Simulation summary

a shorted capacitor of wurtzite AlN (0001) between Ta-ended TaC(111) electrodes, 8 cation planes thick, rock-salt TaC strained to fit the film, abrupt single-domain model; PBEsol in Quantum ESPRESSO on r²SCAN+rVV10 geometries (remark: the same calculation in HSE06 missed its lab check); electron barrier (interface that the polarization points away from) 2.22 eV; electron barrier (interface that the polarization points toward) 1.44 eV; hole barrier (interface that the polarization points away from) 1.96 eV; hole barrier (interface that the polarization points toward) 2.74 eV
a shorted capacitor of polar (Pca21) ZrO2 (111) between N-ended WN(0001) electrodes, 6 cation planes thick, NiAs-type WN strained to fit the film, abrupt single-domain model, polarization counted from cubic fluorite; LDA on r²SCAN+rVV10 geometries (remark: the same calculation in HSE06 missed its lab check; an electrode reconstructed); electron barrier (interface that the polarization points away from) 3.11 eV; electron barrier (interface that the polarization points toward) 2.32 eV; hole barrier (interface that the polarization points away from) 0.58 eV; hole barrier (interface that the polarization points toward) 1.37 eV
slab of hexagonal wurtzite GaN(0001) in contact on both sides with the Ti-terminated surface of short-circuited TiB2(0001) electrodes, 8 cation layers, AlB2-type TiB2 pseudomorphic to the film, single ferroelectric domain, abrupt junctions; r²SCAN+rVV10 (remark: the same calculation in HSE06 missed its lab check; the electrode is strained by up to 5.2%; carriers spilled into the film in r2SCAN+rVV10, so barriers and fields reflect a pinned band edge, not the interface; in GaN, electron barriers came out too high and hole barriers too low); electron barrier (interface that the polarization points away from) -0.09 eV; electron barrier (interface that the polarization points toward) 0.98 eV; hole barrier (interface that the polarization points away from) 2.40 eV; hole barrier (interface that the polarization points toward) 1.32 eV
a shorted capacitor of polar (Pca21) HfO2 (001) between LaO-ended LaNiO3(001) electrodes, 8 cation planes thick, cubic perovskite LaNiO3 strained to fit the film, abrupt single-domain model, polarization counted from cubic fluorite; PBEsol with a finer k-mesh on r²SCAN+rVV10 geometries (remark: the same calculation in HSE06 missed its lab check; the electrode is strained by up to 6.6%; an electrode reconstructed); electron barrier (interface that the polarization points away from) 3.01 eV; electron barrier (interface that the polarization points toward) 2.74 eV; hole barrier (interface that the polarization points away from) 1.33 eV; hole barrier (interface that the polarization points toward) 1.60 eV
slab of hexagonal wurtzite Al0.67Sc0.33N(0001) in contact on both sides with the B-terminated surface of short-circuited ZrB2(0001) electrodes, t = 8 cation layers, ordered zigzag chains of minority cations, ZrB2 (AlB2 type) strained to film, monodomain, abrupt interfaces; r²SCAN+rVV10 (remark: the same calculation in HSE06 missed its lab check); electron barrier (interface that the polarization points away from) 1.21 eV; electron barrier (interface that the polarization points toward) 2.32 eV; hole barrier (interface that the polarization points away from) 2.30 eV; hole barrier (interface that the polarization points toward) 1.19 eV
short-circuited W(110)/Pca2_1-Hf0.5Zr0.5O2(001)/W(110) heterostructure, 8-cation-layer monodomain film, cation-ordered, sharp interfaces, bcc W electrodes strained to the film lattice, 1/2 excess H per terminal cation at the top interface, P referenced to cubic fluorite and directed away from the top electrode; PBEsol with a finer k-mesh on r²SCAN+rVV10 geometries (remark: the same calculation in HSE06 missed its lab check); electron barrier (interface that the polarization points away from) 1.59 eV; electron barrier (interface that the polarization points toward) 1.64 eV; hole barrier (interface that the polarization points away from) 2.46 eV; hole barrier (interface that the polarization points toward) 2.41 eV
a shorted capacitor of wurtzite Al0.67Sc0.33N (0001) between Pt(111) electrodes, 8 cation planes thick, ordered alloy with zigzag chains of the rarer cation, fcc Pt strained to fit the film, abrupt single-domain model, with 1/3 N added for each outermost cation at its top interface, polarized away from the top interface; PBEsol with a finer k-mesh on r²SCAN+rVV10 geometries (remark: the same calculation in HSE06 missed its lab check); electron barrier (interface that the polarization points away from) 1.90 eV; electron barrier (interface that the polarization points toward) 1.79 eV; hole barrier (interface that the polarization points away from) 0.90 eV; hole barrier (interface that the polarization points toward) 1.01 eV
shorted BaTiO3-based FeCAP (P4mm phase, (001) orientation) with Ir(001) electrodes, 16 cation planes thick, ending in TiO2 below and BaO above, fcc Ir strained to fit the film, abrupt single-domain model, polarized away from the top interface; HSE06 band edges on the r²SCAN+rVV10 line-up (remark: this method missed its lab check; carriers spilled into the film in r2SCAN+rVV10, so barriers and fields reflect a pinned band edge, not the interface); electron barrier (interface that the polarization points away from) 0.32 eV; electron barrier (interface that the polarization points toward) 0.17 eV; hole barrier (interface that the polarization points away from) 3.00 eV; hole barrier (interface that the polarization points toward) 3.16 eV